First-principles data

- diamond-cubic Ge [Fd-3m], S on Ge's site next to Sn on Ge's site, net spin 0 μB at charge +2 and 1 μB at charge +1: DFT (r2SCAN) (remark: depends on the cell's size; such energies were too low in their lab check) vertical emission energy for radiative capture of an electron by the defect in charge state +2 0.35 eV, vertical defect-to-conduction-band transition energy, initial charge +1 0.40 eV, vertical valence-band-to-defect transition energy, initial charge +2 0.10 eV
- tetragonal rutile SnO₂, substitutional zinc impurity at the tin site, spin magnetic moments of 1 and 0 μB in charge states -1 and -2, respectively: hybrid DFT (HSE06) (remark: such energies were too low in their lab check) vertical emission energy for radiative capture of an electron by the defect in charge state -1 0.34 eV, vertical defect-to-conduction-band transition energy, initial charge -2 2.42 eV, photon energy of vertical emission on hole capture at charge -2, if radiative 0.44 eV, vertical valence-band-to-defect transition energy, initial charge -1 2.52 eV
- Si, substitutional germanium complexed with an interstitial nitrogen atom, spin magnetic moments of 0 and 1 μB in charge states +1 and 0, respectively: DFT (r2SCAN) (remark: such energies were too low in their lab check) vertical emission energy for radiative capture of an electron by the defect in charge state +1 0.43 eV, vertical defect-to-conduction-band transition energy, initial charge 0 0.68 eV, photon energy of vertical emission on hole capture at charge 0, if radiative 0.09 eV, vertical valence-band-to-defect transition energy, initial charge +1 0.34 eV
- β-Si3N4 [P63/m], Ge on Si's site next to P on Si's site, net spin 0 μB at charge +1 and 1 μB at charge 0: DD-r²SCAN (remark: one charge is never the lowest (negative U); such values missed their lab check) vertical emission energy for radiative capture of an electron by the defect in charge state +1 0.56 eV, vertical defect-to-conduction-band transition energy, initial charge 0 3.43 eV, photon energy of vertical emission on hole capture at charge 0, if radiative 3.52 eV, vertical valence-band-to-defect transition energy, initial charge +1 6.39 eV
- hexagonal La2O3 [P-3m1], C on La's site, net spin 1 μB at charge 0 and 0 μB at charge -1, in a metastable form at charge 0: hybrid DFT (HSE06) (remark: it has rearranged away from the named sites; one charge is never the lowest (negative U); such energies were too low in their lab check) vertical emission energy for radiative capture of an electron by the defect in charge state 0 0.66 eV, vertical defect-to-conduction-band transition energy, initial charge -1 4.49 eV
- h-BN, interstitial hydrogen atom, spin magnetic moments of 0 and 1 μB in charge states +1 and 0, respectively: DFT (r2SCAN) (remark: one charge is never the lowest (negative U); such energies were too low in their lab check) vertical emission energy for radiative capture of an electron by the defect in charge state +1 0.54 eV, vertical defect-to-conduction-band transition energy, initial charge 0 4.68 eV, photon energy of vertical emission on hole capture at charge 0, if radiative 0.11 eV, vertical valence-band-to-defect transition energy, initial charge +1 4.25 eV
- baddeleyite (ZrO₂), substitutional gold impurity at the zirconium site, spin magnetic moments of 0 and 1 μB in charge states +1 and 0, respectively: DD-r²SCAN (remark: one charge is never the lowest (negative U); such values missed their lab check) vertical emission energy for radiative capture of an electron by the defect in charge state +1 1.33 eV
- monoclinic HfO₂ [P2₁/c, no. 14], substitutional titanium impurity at the hafnium site complexed with an oxygen vacancy defect, O site with Hf coordination number 3 and average bond distance 2.08 Å, supercell moment 1 μB for charge +1, 2 μB for charge 0: hybrid DFT (HSE06) (remark: the host also self-traps holes; such energies were too low in their lab check) photon energy of vertical emission on hole capture at charge 0, if radiative 3.13 eV, vertical valence-band-to-defect transition energy, initial charge +1 5.23 eV
- 4H-SiC, silicon on the carbon site complexed with an interstitial oxygen atom, at the k site of C, total magnetic moment 1 μ_B for q = +3 and 0 μ_B for q = +2: DFT (r2SCAN) (remark: one charge is never the lowest (negative U); one charge would lose its carrier to a band; such energies were too low in their lab check) vertical emission energy for radiative capture of an electron by the defect in charge state +3 2.25 eV, vertical valence-band-to-defect transition energy, initial charge +3 0.35 eV
- AlN, substitutional germanium impurity at the aluminum site complexed with a nitrogen vacancy defect, overall spin moment 1 μB when the defect charge is -1, 0 μB when it is -2, metastable arrangement when it is -1: hybrid DFT (HSE06) (remark: one charge is never the lowest (negative U); such energies were too low in their lab check) vertical emission energy for radiative capture of an electron by the defect in charge state -1 0.43 eV, vertical defect-to-conduction-band transition energy, initial charge -2 2.35 eV, photon energy of vertical emission on hole capture at charge -2, if radiative 3.25 eV, vertical valence-band-to-defect transition energy, initial charge -1 5.16 eV
- HfZrO4 [Pc], Ag on Hf's site, net spin 1 μB at charge -2 and 0 μB at charge -3: HISS (remark: such values missed their lab check) vertical emission energy for radiative capture of an electron by the defect in charge state -2 1.92 eV, vertical defect-to-conduction-band transition energy, initial charge -3 4.33 eV
- wurtzite ZnO [P63mc], Sn on Zn's site next to interstitial H, net spin 1 μB at charge +2 and 0 μB at charge +1: DD-r²SCAN (remark: one charge is never the lowest (negative U); the pair isn't bound at some charges; such values missed their lab check) vertical emission energy for radiative capture of an electron by the defect in charge state +2 1.07 eV, vertical defect-to-conduction-band transition energy, initial charge +1 2.87 eV, photon energy of vertical emission on hole capture at charge +1, if radiative 0.48 eV, vertical valence-band-to-defect transition energy, initial charge +2 2.28 eV
- α-Al2O3 [R-3c], interstitial W, net spin 1 μB at charge +5 and 0 μB at charge +4: HISS (remark: one charge is never the lowest (negative U); the same atoms are lower as another defect; it has rearranged away from the named sites; a lower electronic state was found; an unsure charge correction; such values missed their lab check) vertical emission energy for radiative capture of an electron by the defect in charge state +5 4.39 eV, vertical defect-to-conduction-band transition energy, initial charge +4 8.11 eV, photon energy of vertical emission on hole capture at charge +4, if radiative 1.34 eV, vertical valence-band-to-defect transition energy, initial charge +5 5.05 eV
- bixbyite Y₂O₃, substitutional copper impurity at the yttrium site, Y site type: 6 × O at mean 2.28 Å, spin polarization 2 μB at q = 0 and 1 μB at q = -1, metastable minimum used for q = -1: DD-r²SCAN (remark: such values missed their lab check) vertical emission energy for radiative capture of an electron by the defect in charge state 0 3.32 eV, vertical defect-to-conduction-band transition energy, initial charge -1 5.85 eV
- monoclinic Ga₂O₃, substitutional lithium impurity at the gallium site complexed with an oxygen vacancy defect, CN(Ga site) = 4 O at 1.84 Å on average, CN(O site) = 3 Ga at 1.91 Å on average, total moment 1 μ_B in the +1 charge state and 0 μ_B in the 0 charge state: DD-r²SCAN (remark: the host also self-traps holes; such values missed their lab check) photon energy of vertical emission on hole capture at charge 0, if radiative 0.47 eV, vertical valence-band-to-defect transition energy, initial charge +1 3.23 eV
- InGaZnO₄ [P2/m, no. 10], substitutional silicon impurity at the gallium site complexed with zinc on the gallium site, cation-ordered cell, M = 1 μB at charge +1, M = 0 μB at charge 0: hybrid DFT (HSE06) (remark: such energies were too low in their lab check) vertical emission energy for radiative capture of an electron by the defect in charge state +1 1.58 eV, vertical valence-band-to-defect transition energy, initial charge +1 1.44 eV